Computed values

* GaTaO4 [#109], neutral V_O (next to 2 Ga and 1 Ta), 48-atom simulation cell: DFT-HSE06 average outward breathing displacement of the defect's nearest neighbours -0.170 angstrom, largest atomic shift in the host crystal 0.786 angstrom
* Cu2GeS2Te [Imm2], As substituting for S, 1 in 10: DFT-PBEsol substitution energy 1.1 eV
* Pt5Al [#12], (110) face, film thickness 10.9 Å: DFT-r2SCAN E_vac − EF 5.1 eV
* Sc2ZrCo3 [#123]: SevenNet-0 (machine-learned potential) (remark: without LO-TO splitting) highest optical phonon frequency at Γ 231 1/cm